DFT results

Q: What does DFT (r2SCAN) give for a Rh interstitial (Rh_i) in gallium nitride (GaN) (charge -1, atom: Ga with 4 N at 1.93 to 2.01 Å and 1 Rh at 2.49 Å, 2.5 Å from the defect)?
A: The Ga Bader charge q (ground state) is 1.59 e and the change in Ga Bader charge relative to the perfect crystal is -0.02 e.